Simulation summary

HgCd₂Se₃ (space group Cc, monoclinic) was studied in r2SCAN+rVV10, where its rms atomic displacement of mercury per Cartesian direction at 0 K equals 0.049 angstrom, its rms atomic displacement of cadmium per Cartesian direction at 0 K equals 0.049 angstrom and its rms atomic displacement of selenium per Cartesian direction at 0 K equals 0.047 angstrom. SrTaAsO₆ (space group P312, trigonal) was studied in r2SCAN, where its rms atomic displacement of strontium per Cartesian direction at 0 K equals 0.042 angstrom, its rms atomic displacement of tantalum per Cartesian direction at 0 K equals 0.031 angstrom, its rms atomic displacement of arsenic per Cartesian direction at 0 K equals 0.034 angstrom and its rms atomic displacement of oxygen per Cartesian direction at 0 K equals 0.055 angstrom. Zn₃Se₂S (space group Cc, monoclinic) was studied in r2SCAN, where its rms atomic displacement of zinc per Cartesian direction at 0 K equals 0.048 angstrom, its rms atomic displacement of selenium per Cartesian direction at 0 K equals 0.041 angstrom and its rms atomic displacement of sulfur per Cartesian direction at 0 K equals 0.049 angstrom. MnIn2Se3S (space group P1) was studied in r2SCAN+rVV10, where its rms atomic displacement of manganese per Cartesian direction at 0 K equals 0.052 angstrom, its rms atomic displacement of indium per Cartesian direction at 0 K equals 0.043 angstrom, its rms atomic displacement of selenium per Cartesian direction at 0 K equals 0.046 angstrom and its rms atomic displacement of sulfur per Cartesian direction at 0 K equals 0.056 angstrom. alpha-CuAlCl₄ was studied in r2SCAN, where its rms atomic displacement of copper per Cartesian direction at 0 K equals 0.065 angstrom, its rms atomic displacement of aluminum per Cartesian direction at 0 K equals 0.058 angstrom and its rms atomic displacement of chlorine per Cartesian direction at 0 K equals 0.066 angstrom. Within r2SCAN+rVV10, Cu₂HgGeTe₃S (space group Cm, monoclinic) is found to have an rms atomic displacement of copper per Cartesian direction at 0 K of 0.053 angstrom, an rms atomic displacement of mercury per Cartesian direction at 0 K of 0.044 angstrom, an rms atomic displacement of germanium per Cartesian direction at 0 K of 0.043 angstrom, an rms atomic displacement of tellurium per Cartesian direction at 0 K of 0.040 angstrom and an rms atomic displacement of sulfur per Cartesian direction at 0 K of 0.052 angstrom. Within r2SCAN+rVV10, AgCuPSe₄ (space group I4̄, tetragonal) is found to have an rms atomic displacement of silver per Cartesian direction at 0 K of 0.055 angstrom, an rms atomic displacement of copper per Cartesian direction at 0 K of 0.053 angstrom, an rms atomic displacement of phosphorus per Cartesian direction at 0 K of 0.050 angstrom and an rms atomic displacement of selenium per Cartesian direction at 0 K of 0.050 angstrom. Cu2CdGeTe3S (space group Cm) was studied in r2SCAN+rVV10, where its rms atomic displacement of copper per Cartesian direction at 0 K equals 0.053 angstrom, its rms atomic displacement of cadmium per Cartesian direction at 0 K equals 0.047 angstrom, its rms atomic displacement of germanium per Cartesian direction at 0 K equals 0.043 angstrom, its rms atomic displacement of tellurium per Cartesian direction at 0 K equals 0.040 angstrom and its rms atomic displacement of sulfur per Cartesian direction at 0 K equals 0.052 angstrom. Within r2SCAN, Li7TaO6 (space group R3) is found to have an rms atomic displacement of lithium per Cartesian direction at 0 K of 0.080 angstrom, an rms atomic displacement of tantalum per Cartesian direction at 0 K of 0.028 angstrom and an rms atomic displacement of oxygen per Cartesian direction at 0 K of 0.055 angstrom. Ag₂MnGeTe₄ (space group I4̄2m, tetragonal) was studied in r2SCAN+rVV10, where its rms atomic displacement of silver per Cartesian direction at 0 K equals 0.055 angstrom, its rms atomic displacement of manganese per Cartesian direction at 0 K equals 0.055 angstrom, its rms atomic displacement of germanium per Cartesian direction at 0 K equals 0.045 angstrom and its rms atomic displacement of tellurium per Cartesian direction at 0 K equals 0.044 angstrom. Within r2SCAN, Cd₂Ge₂AsP₃ (space group C2, monoclinic) is found to have an rms atomic displacement of cadmium per Cartesian direction at 0 K of 0.044 angstrom, an rms atomic displacement of germanium per Cartesian direction at 0 K of 0.041 angstrom, an rms atomic displacement of arsenic per Cartesian direction at 0 K of 0.041 angstrom and an rms atomic displacement of phosphorus per Cartesian direction at 0 K of 0.049 angstrom. Within r2SCAN+rVV10, TlErP2Se6 (space group P21) is found to have an rms atomic displacement of thallium per Cartesian direction at 0 K of 0.046 angstrom, an rms atomic displacement of erbium per Cartesian direction at 0 K of 0.037 angstrom, an rms atomic displacement of phosphorus per Cartesian direction at 0 K of 0.047 angstrom and an rms atomic displacement of selenium per Cartesian direction at 0 K of 0.046 angstrom.